First-principles data

We ran HSE06+D3 on orthorhombic InTeI (No. 36) and found that its E_form is -0.5 eV per atom.
When rhombohedral Zr3B4N (No. 166) is calculated with PBEsol, at 300 K with vibrations, the vibrationally corrected PBEsol equilibrium volume at 300 K is 10.63 Å³/atom.
When orthorhombic CsCu4P2 (No. 65) is calculated with r2SCAN meta-GGA, the decomposition energy (negative if stable) is 11 meV/atom and the D(E_F) is 0.32 per eV per atom.
When cubic AuZnGe (No. 216) is calculated with r2SCAN meta-GGA, the atomic volume is 19 Å³/atom.